First-principles data

## Nb4Fe4Si7 [I4/mmm]
r²SCAN results
g(E_F): 0.50 per eV per atom

## AuLa₃N [Ima2]
r²SCAN+rVV10 results
g(E_F): 0.65 per eV per atom

## SnNi₁₀P₃ [P3̄m1]
r²SCAN results
g(E_F): 0.32 per eV per atom

## MnRhAl2 [P4/mmm]
r²SCAN results
g(E_F): 0.32 per eV per atom

## Zn₃AgY₃ [C2/m]
r²SCAN results
g(E_F): 0.81 per eV per atom

## Ru₈YLa₃P₈ [P4/mmm]
r²SCAN results
g(E_F): 0.44 per eV per atom

## Ag₂SmSi₂ [I4/mmm]
r²SCAN results
g(E_F): 0.20 per eV per atom

## Ru₅Nb₂B₂Sb [P4/mbm]
r²SCAN results
g(E_F): 0.19 per eV per atom